At the HISS level, a Si vacancy in zirconium orthosilicate in I41/amd (total magnetization (μB): 2 for q = 0, 1 for q = -1) (remark: the same atoms are lower as another defect; from an extrapolated curve; such barriers missed their lab check, and real ones can be far lower) shows a height of the crossing point above the initial-state minimum in the configuration coordinate diagram, electron capture at q = 0 of 1.30 eV and a classical hole capture barrier at charge -1 from the configuration coordinate diagram of 0.42 eV.

At the PBEsol on HSE06 geometries level, substitutional La on the Hf site paired with an O vacancy in ordered Hf0.5Zr0.5O2 in Pc (polar orthorhombic phase, Hf and Zr in alternate (001) planes, charge -2, spin 1/2, on the O site with 2 Hf and 1 Zr at a mean 2.11 Å, about C1 symmetry, nucleus: Hf with 6 O at 2.06 to 2.27 Å, 3.36 Å from the atom with the most spin) shows a net unpaired spin inside the atomic Voronoi polyhedron of 0.096 electrons.